Task: estimate the HSE result for IrNi in Pm-3m.
Answer: bulk modulus B0 315 GPa

Q: What does r²SCAN give for AuGaS2 in P42/m (keeping the AuAlS2 lattice)?
A: The bulk modulus B0 is 15 GPa.

Task: estimate the HSE result for Ba2SbBr in R-3m (keeping the Ba2BiBr lattice).
Answer: bulk modulus B0 19 GPa

Q: What does GGA-PBEsol give for Ga6AsSb5 in Pmm2?
A: The bulk modulus B0 is 53 GPa.

Task: estimate the MACE-MPA-0 (machine-learned potential) result for LiZrPtGa in F-43m.
Answer: bulk modulus B0 152 GPa

Q: What does GGA-PBEsol give for CuNb in Pm-3m?
A: The bulk modulus B0 is 186 GPa.

Task: estimate the PBEsol+D3(BJ) result for AlOBr in Pmmn.
Answer: bulk modulus B0 63 GPa

Q: What does HSE06+D3(BJ) give for Nb5O2 in I4/mmm?
A: The bulk modulus B0 is 246 GPa.

Task: estimate the GGA-PBEsol result for Zn4MnSe4Te in I-4 (keeping the Cd4MnSe4Te lattice).
Answer: bulk modulus B0 24 GPa

Q: What does PET-OMat-S (machine-learned potential) give for Pd3Au2In2 in C2/m?
A: The bulk modulus B0 is 123 GPa.

Task: estimate the PET-OMat-S (machine-learned potential) result for KRbCd2Ru2Cl12 in C2.
Answer: bulk modulus B0 16 GPa

Task: estimate the GGA-PBEsol result for ScAuIn5 in P4/mmm.
Answer: bulk modulus B0 67 GPa